DFT results

transition-state theory on optB88-vdW//r²SCAN+rVV10 (no better than guessing on published processes) gives the initial uptake of SiH4 with no inhibitor on unpassivated Si(100) with a p(2×2) asymmetric-dimer structure compared to a-Al₂O₃ with 7.2 OH sites per square nanometer (precursor gas at 10 Pa) (remark: r2SCAN+rVV10 missed its lab check on sticking probabilities; first steps on ideal surfaces, not a film's selectivity; one patch of a glass that a learned potential made; the slab has a lower form; this approach missed its lab check on selectivity; uptake on Al2O3 is rough) a rate of uptake on bare silicon normalised to that on Al₂O₃ (log10 of the ratio, 500 °C) of 2.8.